HfO2 (space group Pca21), N on O's site next to Ta on Hf's site, charge +1, spin 1/2, on the O site with 3 Hf at a mean 2.10 Å, about C1 symmetry, nucleus: O with 3 Hf at 2.03 to 2.16 Å, 2.68 Å from the atom with the most spin
functional: r²SCAN on HSE06 geometries
remark: the electron may be partly the host's own; in a test radical the isotropic part was over 25% off the all-electron value
isotropic ¹⁷O HFCC: -13.8 MHz
A$_{dip}$(¹⁷O) (A∥ = A$_{iso}$ + 2A_dip): -7.13 MHz

corundum (alumina), ($\mathrm{Mg_{Al}}$–$\mathrm{Mg_{Al}}$) defect complex, charge +1, spin 3/2, about C1 symmetry, nucleus: O with 2 Al at 1.83 to 1.97 Å and 2 Mg at 1.99 to 2.28 Å, with the most spin, mean of 2 alike
functional: PBEsol on HSE06 geometries
remark: the ground state is unsure
isotropic ¹⁷O HFCC: -6.69 MHz
A$_{dip}$(¹⁷O) (A∥ = A$_{iso}$ + 2A_dip): -24.5 MHz
electric quadrupole interaction constant eQV_zz/h of O-17: -7.69 MHz
spin density integrated over the atom's Voronoi cell: 0.501 electrons